Crystal, Symmetry, Case, Theory, Result
As1 In4 P3, "Amm2, #38", +4.5% shear strain between [100] and [001], GFN1-xTB (tight binding), E(ε) − E(0) 4.876 meV atom⁻¹; τ 1.313 GPa
Fe3 Mn3 Ni4, "P4/mmm, #123", +2.4% uniaxial strain along [110], PET-OMat-S (machine-learned potential), E(ε) − E(0) 1.972 meV atom⁻¹; applied uniaxial stress (σ > 0 for tension) 2.465 GPa
NiAs-type TiAs, P63/mmc, +0.8% biaxial strain in the (0001) plane, PET-MAD-S 1.6 (machine-learned potential), E(ε) − E(0) 1.472 meV atom⁻¹; mean in-plane stress σ_∥ (positive = tensile) 1.676 GPa
C1 Ge2 Si1, "P3m1, #156", "+3% biaxial strain in the (0001) plane, other dimensions held", PBE, E(ε) − E(0) 18.93 meV atom⁻¹; mean in-plane stress σ_∥ (positive = tensile) 5.745 GPa
In3GaAl2N6, Cm, -3% uniaxial strain along [100], PET-OMat-S (machine-learned potential), E(ε) − E(0) 7.782 meV atom⁻¹; applied uniaxial stress (σ > 0 for tension) -6.052 GPa
hafnium zirconate, "P-4m2, #115", "+1.6% uniaxial strain along [001], other dimensions held", PBE, E(ε) − E(0) 1.968 meV atom⁻¹; applied uniaxial stress (σ > 0 for tension) 3.832 GPa
aluminium nitride, "Fm-3m, #225", +2% uniaxial strain along [111], PBEsol+D3, E(ε) − E(0) 6.926 meV atom⁻¹; applied uniaxial stress (σ > 0 for tension) 13.31 GPa
Al5 As3 P2, "R3m, #160", -1% biaxial strain in the (0001) plane, GFN1-xTB (tight binding), E(ε) − E(0) 1.978 meV atom⁻¹; mean in-plane stress σ_∥ (positive = tensile) -1.498 GPa